DFT results

compound & space group & system & functional & remark & result \\
\hline
ZrPtSn & F-43m & +3% uniaxial strain along [001], other dimensions held & PET-OMAD-S (machine-learned potential) & without LO-TO splitting & maximum zone-center phonon frequency (no LO-TO splitting) 181 cm-1 \\
rhombohedral BaCaPBr & R3m & - & GLLB-SC & - & calculated energy band gap 3.17 eV \\